Calculated properties

Within PBEsol + transition-state theory with r2SCAN vibrations, TiSi$_{2}$ [Cmcm] (exactly stoichiometric) (remark: the same calculation in r2SCAN missed its lab check on diffusion in compounds; leaves out a mechanism that could be faster; a lower path may exist) is found to have an Arrhenius activation energy of the c-axis mass-transport diffusion coefficient of Ti (not the tracer coefficient) at 300 °C of 4.38 eV, a log10 D_Ti (cm²/s) at 100 °C, ∥ c, net transport, not tracer of -58.4, a log10 D_Ti (cm²/s) at 300 °C, ∥ c, net transport, not tracer of -37.7 and a log10 D_Ti (cm²/s) at 400 °C, ∥ c, net transport, not tracer of -32.0.